C diffusion along the coincidence interface of W(001) with TiN(001), commensurate 8:9 interface supercell, rotated 45°, TiN strained -0.2%/-0.2%
functional: DFT (r2SCAN)
remark: this method missed its lab check; an idealized interface
energy of the substitutional C above the most stable state of C there: 0.26 eV
energy of the interstitial C above the most stable state of C there: 0.00 eV